First-principles data

Y<sub>2</sub>RhGa<sub>3</sub>(10-10) surface [P6<sub>3</sub>/mmc, #194], slab thickness = 4.7 Å by HSE06 (remark: doubtful: it includes the strain energy of another functional's geometry) => surface energy σ 1.19 J/m²
H<sub>2</sub>MnOCl<sub>2</sub> [Pnma, #62], N replacing O, 1/8 substitution by HSE06 (remark: doubtful: it includes the strain energy of another functional's geometry) => substitution energy E<sub>sub</sub> 4.00 eV
Sr2Cu2SSeF2 [P4mm] by r2SCAN (remark: doubtful) => hole conductivity effective mass (directional harmonic mean) 0.879 m0
MgPd<sub>2</sub>As [Pnma, #62], neutral Mg monovacancy, cell size N<sub>atoms</sub> = 32 by PBEsol => average DOS within approximately ±0.4 eV of the Fermi level 0.368 states/eV per atom
Pd<sub>20</sub>Te<sub>7</sub> [R-3, #148], Cl replacing Te (12-fold site), 1/14 substitution by HSE06 => substitution energy E<sub>sub</sub> 2.12 eV
CaLaGaSi [Amm2], Ge substituting for Si, 1 in 7 by SevenNet-l3i5 (machine-learned potential) => substitution energy E<sub>sub</sub> -0.33 eV
Mn2Ir9Rh [P4/mmm], Au substituting for Rh, 1 in 4 by PBEsol => substitution energy E<sub>sub</sub> 1.34 eV
CdZn7Se2Te6 [Pmm2], neutral Te vacancy (site 3 of 4), 32-atom cell by PBEsol0 => calculated largest spacing between adjacent energy levels near the Fermi level 1.965 eV, calculated E<sub>LUMO</sub> − E<sub>HOMO</sub> 1.965 eV
CoPt<sub>4</sub>Cu<sub>5</sub>(001) surface [P-1, #2], slab thickness = 11.3 Å by HSE06 => net magnetization 0.30 μB per atom
wolframite-type InVO4 [P2/c], Nb substituting for V, 1 in 4 by LAK (remark: doubtful: it includes the strain energy of another functional's geometry) => substitution energy E<sub>sub</sub> -1.08 eV
YGaN<sub>2</sub>(11-20) surface [P3m1, #156], slab thickness = 5.3 Å by HSEsol (remark: doubtful: it includes the strain energy of another functional's geometry) => surface energy σ 1.12 J/m²
Pd<sub>12</sub>AgSn<sub>3</sub> [P4/mmm, #123], Pb replacing Sn (site 1 of 2), 1/6 substitution by HSE06 => substitution energy E<sub>sub</sub> 0.79 eV
Ru<sub>2</sub>RhCoAl<sub>4</sub> [R3m, #160] by r2SCAN (remark: doubtful: it includes the strain energy of another functional's geometry) => formation energy from the elements -0.82 eV per atom
Co3In7 [Im-3m], neutral In vacancy (4-fold site), 40-atom cell by r2SCAN => mean outward relaxation of the nearest neighbours around the defect 0.009 Å, max. displacement of host atoms 0.295 Å
Hf<sub>2</sub>ZrTiPd<sub>4</sub>Ge<sub>8</sub> [I4mm, #107] by HSE06 => V/N 16.7 Å³/atom
YScSe<sub>2</sub> [P-3m1, #164] by PBEsol => θ<sub>D</sub> from elastic constants 352.0 K
Pd<sub>2</sub>SnTe<sub>3</sub>Se<sub>3</sub> [Cm, #8], neutral Se monovacancy (next to 2 Pd and 1 Sn), relative to the pure elements, supercell of 27 atoms by HSE06 (remark: doubtful: it includes the strain energy of another functional's geometry) => formation enthalpy 0.62 eV
HfTiPtS<sub>6</sub> [P3m1, #156], As replacing S (site 6 of 6), 1/24 substitution by HSE06+D3(BJ) => calculated largest spacing between adjacent energy levels near the Fermi level 0.427 eV, calculated E<sub>LUMO</sub> − E<sub>HOMO</sub> 0.000 eV
Mg<sub>4</sub>Ni<sub>2</sub>PdCu [C2/m, #12] by r2SCAN => average DOS within approximately ±0.4 eV of the Fermi level 0.446 states/eV per atom, excess enthalpy over a mechanical mixture of R-3m Mg<sub>4</sub>Pd<sub>3</sub>Cu and R-3m Mg<sub>4</sub>Ni<sub>3</sub>Cu 8.502 meV per atom
Ba<sub>6</sub>Mg<sub>5</sub>Ag(010) surface [Cmmm, #65], slab thickness = 9.0 Å by HISS (remark: doubtful) => average DOS within approximately ±0.2 eV of the Fermi level 1.007 states/eV per atom
ZrMo4 [I4/m], (100) surface, 14.3 Å film by SG4 => work function 4.21 eV
BaPdO<sub>3</sub> [P6<sub>3</sub>mc, #186] by PBEsol => average ε<sub>∞</sub> 5.745, n<sub>avg</sub> (long-wavelength limit, mean over directions) 2.397
CoTeBr [Cm, #8], Cl replacing Te, 1/12 substitution by rVV10 (remark: doubtful) => substitution energy E<sub>sub</sub> -0.37 eV
NiAl<sub>2</sub> [I4/mmm, #139], In replacing Al (10-fold site), 1/20 substitution by r2SCAN => substitution energy E<sub>sub</sub> 0.68 eV
TiRu<sub>5</sub>Al<sub>4</sub> [P4/mmm, #123] by HISS => calculated energy band gap 0.00 eV
Rh<sub>3</sub>Bi<sub>2</sub>Se<sub>2</sub> [C2/m, #12] by PET-OMAD-S (machine-learned potential) => G<sub>H</sub> 26.62 GPa, Hill-averaged Young's modulus 70.94 GPa, Poisson's ratio (Hill) 0.333
Mg<sub>2</sub>YGa<sub>4</sub>(001) surface [C2/c, #15], slab thickness = 14.4 Å by BEEF-vdW => work function 4.02 eV
ordered Mg<sub>0.5</sub>Cd<sub>0.5</sub>Se [Cm, #8] by HISS => calculated largest spacing between adjacent energy levels near the Fermi level 2.841 eV, calculated E<sub>LUMO</sub> − E<sub>HOMO</sub> 2.841 eV
Pd2InAl [P4/mmm] by PBEsol => lowest zone-center optical phonon frequency (negative if imaginary) 89.19 cm⁻¹
AgIBr<sub>2</sub>(100) surface [C2/m, #12], slab thickness = 14.7 Å by PBEsol => electron affinity χ 5.17 eV
AgZn2MnS4 [I-42m], In substituting for Zn, 1 in 8 by PBEsol => average DOS within approximately ±0.4 eV of the Fermi level 0.268 states/eV per atom, spin polarization near the Fermi level 99.36 %, net magnetic moment of the simulation cell (spin only) 17 μ_B, maximum local spin moment 3.685 μ_B
TaPdCu4 [F-43m], Pt substituting for Pd, 1 in 4 by BLYP => average DOS within approximately ±0.4 eV of the Fermi level 0.453 states/eV per atom